## SiC in F-43m, Nb on Si's site at the C core of the 30° Shockley partial, Burgers vector 1/6⟨112⟩, line along ⟨110⟩, glide plane (111), core structure: glide set, with its core atoms paired along the line, one defect per 12.3 Å of line
dielectric-dependent r²SCAN hybrid on r²SCAN geometries results
remark: the same calculation in r2SCAN missed its lab check in Si
segregation energy to the dislocation for charge state +1, sign chosen so that positive means attraction: 0.96 eV

## cubic Si (silicon) in Fd-3m, selenium on the silicon site at the undissociated 60° dislocation, Burgers vector 1/2⟨110⟩, line along ⟨110⟩, glide plane (111), core structure: glide set, with a 5/7 ring and its core atoms paired along the line, one defect per 15.4 Å of line
HSE06 on r²SCAN geometries results
remark: the same calculation in r2SCAN missed its lab check
segregation energy to the dislocation with EF at VBM + 0.23 eV, sign chosen so that positive means attraction: 0.62 eV
segregation energy to the dislocation with EF at VBM + 0.73 eV, sign chosen so that positive means attraction: 1.44 eV

## cubic GaAs (gallium(III) arsenide) in F-43m, As on the Ga sublattice at the As-terminated core of the 60° perfect dislocation, Burgers vector 1/2⟨110⟩, line along ⟨110⟩, glide plane (111), core structure: glide set, with a 5/7 ring and a single period, one defect per 16.0 Å of line
HSE06 on r²SCAN geometries results
remark: the same calculation in r2SCAN missed its lab check in Si
segregation energy to the dislocation with EF at VBM + 0.17 eV, sign chosen so that positive means attraction: 0.92 eV
segregation energy to the dislocation with EF at VBM + 1.08 eV, sign chosen so that positive means attraction: 1.08 eV